Simulation summary

We ran transition-state theory on ωB97M-V//r2SCAN+rVV10 on the reaction C2H5S* + H2O → EtSH + OH* at a full inhibitor layer of ethanethiol (bound by EtSH + OH* → C2H5S* + H2O; 3.3 per nm²) on amorphous HfO2 with 6.7 OH per 100 Å² of surface (1.19 nm² slab cell, gas phase at 10 Pa) (remark: r2SCAN+rVV10 missed its lab check on layers' densities and losses; one patch of a glass that a learned potential made; the reference surface relaxed to a lower form; the saddle may be that of another motion) and found that its log10 of net reaction events per site per second at 150 °C, disregarding competing reactions is -1.0, its log10 of net reaction events per site per second at 250 °C, disregarding competing reactions is -0.8, its log10 of net reaction events per site per second at 350 °C, disregarding competing reactions is -0.7 and its log10 of net reaction events per site per second at 450 °C, disregarding competing reactions is -0.6. We ran transition-state theory on rev-vdW-DF2//r2SCAN+rVV10 on the reaction [C2H5S]* + Mo(CO)6 → [C2H5S]Mo(CO)5* + CO at a full inhibitor layer of ethanethiol (bound by EtSH → C2H5S* + ½ H2; 5.0 per nm²), less one molecule per cell, on bare TiN(100) (1.78 nm² cell, gas at 10 Pa) (remark: not checked against measurements; other bonds change too; with estimated vibrations) and found that its log10 of net reaction events per site per second at 150 °C, disregarding competing reactions is -8.3, its log10 of net reaction events per site per second at 250 °C, disregarding competing reactions is -7.1 and its log10 of net reaction events per site per second at 350 °C, disregarding competing reactions is -6.3. We ran transition-state theory on r2SCAN+rVV10 on the reaction HfCl4 → HfCl4 (which only trades Cl with the surface, and is left with no bond to it) on Cu(100)-c(2×2)-Cl (fourfold hollow sites) (1.01 nm² slab cell, gas phase at 10 Pa) (remark: this method missed its lab check on sticking probabilities; a product has no bond to the surface, and might desorb; the product can fall back, so it assumes a further step that takes 1 s) and found that its log10 of net reaction events per site per second at 150 °C, disregarding competing reactions is -9.2, its log10 of net reaction events per site per second at 250 °C, disregarding competing reactions is -8.8, its log10 of net reaction events per site per second at 350 °C, disregarding competing reactions is -9.3 and its log10 of net reaction events per site per second at 450 °C, disregarding competing reactions is -9.6. When the reaction O-H* + HfCl4 → O-HfCl3* + HCl at a full inhibitor layer of (tert-butyl)(dimethylamino)dimethylsilane (bound by SiMe2(tBu)(NMe2) + H* → SiC6H15* + C2H7N; 2.1 per nm²), less one molecule per cell, on amorphous SiO2 with 4.1 OH per 100 Å² of surface (1.45 nm² slab cell, gas phase at 10 Pa) is calculated with transition-state theory on rev-vdW-DF2//r2SCAN+rVV10 (remark: not checked against measurements; one patch of a glass that a learned potential made; the slab has a lower form; with estimated vibrations), the log10 of net reaction events per site per second at 150 °C, disregarding competing reactions is 3.1, the log10 of net reaction events per site per second at 250 °C, disregarding competing reactions is 2.3 and the log10 of net reaction events per site per second at 350 °C, disregarding competing reactions is 1.8. When the reaction [C8H17S]* + Mo(CO)6 → [C8H17S]Mo(CO)5* + CO at a full inhibitor layer of 1-octanethiol (bound by OctSH → C8H17S* + ½ H2; 6.1 per nm²) on W(110) (clean surface) (1.48 nm² slab cell, gas phase at 10 Pa) is calculated with transition-state theory on rev-vdW-DF2//r2SCAN+rVV10 (remark: not checked against measurements; from a constrained structure, not a true saddle; the final products' energy is unknown; with estimated vibrations), the log10 of net reaction events per site per second at 150 °C, disregarding competing reactions is -57.5, the log10 of net reaction events per site per second at 250 °C, disregarding competing reactions is -47.0 and the log10 of net reaction events per site per second at 350 °C, disregarding competing reactions is -39.8. We ran transition-state theory on optB88-vdW//r2SCAN+rVV10 on the reaction C6H9* + H2 → BuCCH + H* at a full inhibitor layer of 1-hexyne (bound by BuCCH → C6H9* + ½ H2; 6.3 per nm²) on Ru(0001) (clean surface) (1.57 nm² slab cell, gas phase at 10 Pa) (remark: r2SCAN+rVV10 missed its lab check on layers' densities and losses; a higher saddle may lie on the way; a lower path may exist; the loss may only thin the layer) and found that its log10 of net reaction events per site per second at 150 °C, disregarding competing reactions is -13.8, its log10 of net reaction events per site per second at 250 °C, disregarding competing reactions is -10.6, its log10 of net reaction events per site per second at 350 °C, disregarding competing reactions is -8.4 and its log10 of net reaction events per site per second at 450 °C, disregarding competing reactions is -6.8.